Simulation summary

Crystal & Symmetry & expt. & Method & Remark & Formation energy per atom [eV per atom] \\
\hline
tetragonal ordered PbZr0.5Ti0.5O3 & P4/mmm, #123 & - & revPBE & doubtful: it includes the strain energy of another functional's geometry & -2.27 \\
BaSrMn2O6 & P-6m2 & - & DFT-PBE & doubtful: it includes the strain energy of another functional's geometry & -2.46 \\
orthorhombic PbF2 & P212121, #19 & PbF2 (orthorhombic, Pnma): formation enthalpy -664 kJ/mol & DFT-PBE & doubtful: it includes the strain energy of another functional's geometry & -2.33 \\
orthorhombic ZrTaTi2Si4 & Pmmm, #47 & - & revTPSS & doubtful: it includes the strain energy of another functional's geometry & -0.56 \\